DFT results

We ran PBEsol on the band of the antisymmetric deformation of CH3 bonded to Si (6 modes per cell) at the reacting site before the step O-SiMe3* + WF6 → O-WF5* + SiMe3F (earlier: SiMe3(NMe2) binds at O-H and loses NMe2 as HNMe2) on hydroxylated (101) face of α-cristobalite SiO2 with 4.9 OH nm⁻² present as single silanols (1.6 nm² cell) (remark: such values missed their lab check in r2SCAN+rVV10) and found that its harmonic band position averaged over modes with intensities as weights is 1389 cm-1.